| crystal | space group | case | method | remark | result |
|---|---|---|---|---|---|
| MgCdZn2O4 | Cmmm | neutral Mg-on-Cd antisite, 32-atom cell, from the pure elements | HSE06 | doubtful: it includes the strain energy of another functional's geometry | formation enthalpy -3.7 eV |
| intermetallic ScHfRhZn | P4mm, #99 | indium-for-zinc substitution, 1 in 8 | PBEsol | - | density of states within about 0.4 eV of the Fermi energy 0.681 states/eV per atom |